Calculated properties

We ran rev-vdW-DF2 on SnZr2WS8 (No. 156) and found that its electronic DOS in a window of about ±0.4 eV centered on the Fermi energy is 0.216 states/eV per atom.